DFT results

| Compound | Symmetry | Method | Calculated VBM–CBM gap [eV] | observed |
|---|---|---|---|---|
| kutnohorite CaMn(CO3)2 | - | r²SCAN | 3.58 | - |
| Ba2CoH5 | I4mm | HSE06 | 0.33 | - |
| TlVF6 | R-3 | an optimally tuned hybrid with spin-orbit coupling | 4.40 | - |
| YCo3Zn2 | P6/mmm | PBE | 0.00 | - |
| Li2WO4 | Fd-3m | DD-r²SCANH with spin-orbit coupling | 8.01 | Li2WO4 (R-3): optical gap 4.1 eV (direct-transition Tauc fit, Kubelka-Munk Tauc plot) |
| (ClO2F)4(Cl2) | P-1 | HSE06 | 3.87 | - |
| Sr(OH)2 | P-3m1 | r²SCAN+rVV10 | 4.39 | - |
| Cs2TlAsBr6 | Fm-3m | r²SCAN | 1.26 | - |
| La2Cu2I | P-6m2 | PBE | 0.00 | - |
| RbMn2TcN4 | I-42m | PBE0 | 1.54 | - |
| BeSbF5 | P21/c | r²SCAN+rVV10 | 5.35 | - |
| PbBi2S4 | R-3m | HSE06 with spin-orbit coupling | 0.72 | - |
| Li2SiP2 | Cc | HSE06 | 2.37 | - |
| Cs2LiYBi2 | Ibam | HSE06 | 1.40 | - |
| BaSr2SnSe4 | P4/mmm | HSE06 | 1.06 | - |
| Cs2PdI2Br4 | I4/mmm | HSEsol | 0.90 | - |
| paraelectric Sn2P2Se6 | - | HSE06+D3 | 1.51 | band gap 1.73 eV (single crystal) |
| CdFe2OCl6 | R-3 | r²SCAN+U | 2.88 | - |
| Li6YAlO6 | R3 | HSE06 | 6.29 | - |
| MoF3 | R-3c | PBE | 1.69 | - |
| Ba2MnSbO6 | I4/mmm | r²SCAN | 0.27 | - |
| M'-LuTaO4 | - | GW (G0W0 from r²SCAN) | 6.36 | - |
| La2BrCl2 | C2/m | HSEsol | 0.76 | - |
| LiRhSe2 | R3m | PBEsol | 0.65 | - |